DFT results

At the PBEsol level, Ti2NiAl9 (P-1) shows an average distance between Ti and its 12 nearest neighbours of 2.811 Å.